DFT results

r2SCAN predicts that an O atom (bonded to 1 In and 2 Ga; 3.12 Å from the defect) at an O vacancy (charge 0; the missing O was bonded to 1 In and 2 Ga; nearest metals Ga at 1.7 Å, In at 1.9 Å, Ga at 2.4 Å, In at 3.3 Å and Ga at 3.4 Å) in amorphous InGaZnO$_4$ cooled from the melt at 3 K/ps (remark: not checked against measurements; a learned potential made the glass; with the core hole its sign may differ) has an initial-state O 1s core-level binding energy shift relative to the O average in the defect-free film of 0.14 eV and a change in the atom's initial-state O 1s binding energy on introducing the defect of -0.16 eV.